DFT results

We ran rev-vdW-DF2 on Zr(CH3)Br3* → ZrBr3* + CH3* on aluminum-terminated D0₂₃-phase ZrAl3(110) (remark: the saddle has no imaginary mode on a rigid slab) and found that its d_TS(Zr-C), breaking bond is 4.00 Å, its Bader charge on the adsorbate in the transition state (net) is -1.34 e and its ZPE correction to E_a,fwd is -0.04 eV.